DFT results

With hybrid DFT (HSE06), we obtain for the point defect V$_{Al}^{0}$ in ordered Zr$_3$In$_{0.5}$Al$_{0.5}$ (space group #200) (32-atom host supercell, chemical potentials taken from the elemental phases) (remark: doubtful: it includes the strain energy of another functional's geometry) a formation energy E$_f$ of 3.88 eV.
With mBEEF, we obtain for the point defect B$_{i}^{0}$ in YNiGe (space group #62) (24-atom host supercell, chemical potentials taken from the elemental phases) (remark: doubtful: it includes the strain energy of another functional's geometry) a formation energy E$_f$ of 1.30 eV.
Calculations on the point defect Sn$_{Cu}^{0}$ (next to 10 Cu and 2 Sn) in Cu$_8$Sn (space group #139) (in the copper-rich limit, using a cell of 27 atoms) with hybrid DFT (HSE06) (remark: doubtful: it includes the strain energy of another functional's geometry) yield a formation energy E$_f$ of 1.26 eV.
With DFT-PBEsol, we obtain for a neutral Ti-on-Co antisite in Ti13Co2 (space group P-1) (30-atom cell, Ti-rich) a formation energy E$_f$ of 1.07 eV.